Q: What does DFT-r2SCAN give for a Zn atom (neighbours O at 1.84, 1.93 and 1.95 Å; nearest metal In at 3.05 Å; 2.24 Å from the defect) at an O vacancy (charge +2; the missing O was bonded to 2 In, 1 Ga and 1 Zn; nearest metals Zn at 2.2 Å, In at 2.5 Å, In at 2.6 Å, Ga at 3.0 Å and Ga at 3.3 Å) in low-density amorphous InGaZnO4 (5.53 g/cm³) (remark: such values missed their lab check; a learned potential made the glass; includes a lasting rearrangement of the glass)?
A: The ⁶⁷Zn quadrupole coupling C_Q (eQV_zz/h) is 47.8 MHz and the quadrupolar asymmetry is 0.59.